DFT results

In2Ga4O9 [#165] was studied in hybrid DFT (HSE06), where its calculated minimum vertical gap between the valence and conduction bands equals 3.82 eV, its crystallographic density D_x equals 6.82 g/cm³ and its ΔE vs. competing phases equals 65 meV atom⁻¹. MnCoB3 [Cmcm] was studied in DFT (r2SCAN), where its width of the photon-energy range with indefinite permittivity equals 0.00 eV, its C*_ab equals 5, its CIE L* equals 78, its CIE a* equals 0.00, its color coordinate b* equals 5 and its minimum plasma energy over polarizations equals 2.41 eV. Within r2SCANh, AgMg2AlTe4 [#121] is found to have a high-frequency relative permittivity of 5.79, a wavenumber of the lowest optical phonon at the Γ point of 41 cm^-1 and a top of the phonon spectrum at Γ with the LO–TO correction applied of 327 cm^-1. the α-MoGe2(101) surface was studied in r2SCAN+rVV10, where its electron work function equals 4.6 eV. The (113) surface of Pd9ZnSb2 [P4/mmm] was studied in DFT (r2SCAN), where its surface energy γ equals 1.2 J/m^2. Ba3Au2O [Cmcm] was studied in r2SCAN+rVV10, where its shear modulus G equals 9 GPa and its E equals 25 GPa. TlLaS2 [#166] was studied in Boltzmann equation in r2SCAN+rVV10, where its fraction of the phonon thermal conductivity carried by interband tunneling at 300 K (r2SCAN BTE) equals 4.84 %, its ratio of maximum to minimum directional lattice thermal conductivity at 300 K from the Boltzmann transport equation with the r2SCAN functional equals 1.77, its minimum over directions of the lattice thermal conductivity κ_l at 300 K from r2SCAN Boltzmann transport equals 1.16 W m-1 K-1, its mean relative phonon linewidth at 300 K (BTE, r2SCAN) equals 3.73 % and its average lattice thermal conductivity at 300 K (r2SCAN+rVV10) equals 1.75 W m-1 K-1. β-NaFeO2-type ZnGeN2 was studied in hybrid DFT (HSE06), where its lattice thermal conductivity (LTC) along the highest-LTC direction, HSE06-BTE, 300 K equals 66.36 W m-1 K-1.